CAM-B3LYP+SOC predicts that tetragonal ordered Ba0.25Ca0.75Te in #123 has a B_0 of 36 GPa.

PET-OMat-S (machine-learned potential) predicts that SrHf2Pt2 in I4/mmm has a B_0 of 97 GPa.

PET-OMat-S+D3(BJ) (machine-learned potential) gives tetragonal ordered GaP0.4Sb0.6 in #119 a B_0 of 60 GPa.

PBEsol gives orthorhombic BiIn3O7 in #63 a B_0 of 158 GPa.

HSE06 predicts that Ta2Ru2RhCo3 in C2/m has a B_0 of 287 GPa.

PBEsol predicts that tetragonal ordered BeCdS0.5Te1.5 in #115 has a B_0 of 55 GPa.

PBEsol gives orthorhombic NbWCSi in #25 a B_0 of 239 GPa.

PET-OMAD-S (machine-learned potential) gives monoclinic ordered CuGaSe1.5S0.5 in #5 a B_0 of 71 GPa.

PBEsol predicts that CsKNa2Se2 in P4mm has a B_0 of 21 GPa.

HSE06 gives tetragonal Mg3BN3 in #123 a B_0 of 125 GPa.

MACE-MPA-0 (machine-learned potential) predicts that rhombohedral TaCaO3 in #161 has a B_0 of 174 GPa.

PET-OMAD-S+D3(BJ) (machine-learned potential) predicts that cubic AlIrOsHf in #216 has a B_0 of 243 GPa.

optB88-vdW gives tetragonal HfCaN2 in #129 a B_0 of 123 GPa.

PBEsol gives orthorhombic InSc2Mg in #63 a B_0 of 65 GPa.

MACE-MPA-0 (machine-learned potential) gives cubic ZnPtZr6 in #200 a B_0 of 106 GPa.

HSE06 gives cubic OsYNaH6 in #216 a B_0 of 74 GPa.

PBEsol predicts that rhombohedral Hg6ZnTe7 in #160 has a B_0 of 43 GPa.

MACE-MPA-0 (machine-learned potential) gives tetragonal AuPtTi2 in #123 a B_0 of 166 GPa.

PBEsol gives hexagonal ZnAuHf4N2 in #187 a B_0 of 169 GPa.

PET-OMAD-S+D3(BJ) (machine-learned potential) gives rhombohedral ordered Cd0.5Zn0.5S0.75Te0.25 in #160 a B_0 of 63 GPa.

PET-OMAD-S (machine-learned potential) predicts that tetragonal ordered BeZn0.5Cd0.5Se2 in #82 has a B_0 of 65 GPa.

LDA predicts that rhombohedral SrMgF2 in #166 has a B_0 of 53 GPa.

PBEsol gives orthorhombic ordered Na2AgP0.5Sb0.5 in #38 a B_0 of 30 GPa.

PBEsol predicts that orthorhombic MoHf3 in #71 has a B_0 of 129 GPa.